DFT results

Compound & Space group & Method & Volume [Å³/atom] \\
\hline
GaAl3N4 & R3m, #160 & GGA-PBEsol & 10.7 \\